First-principles data

Compound, Symmetry, Theory, Result
AlIrTh, P-62m, DFT-r2SCAN, cell volume per atom 20.6 Å3/atom
BiAuBaLiAs, P4/nmm, DFT-r2SCAN, formation energy from the elements -0.82 eV per atom
HfK₂O₃, P6₃/mcm, DFT-HSE06, calculated minimum direct band gap 4.79 eV
TiZr₂Ca₃O₉, P2₁/c, DFT-r2SCAN, cell volume per atom 12.3 Å3/atom